crystal  symmetry  functional  basal-plane ρ_e-ph at 300 K [micro-ohm cm]  phonon contribution to the c-axis resistivity at 300 K [micro-ohm cm]  electron-phonon coupling parameter  mean free path of electrons at 300 K [nm]
LaIrGe  I41md  r2SCAN  82.30  82.65  0.347  4.886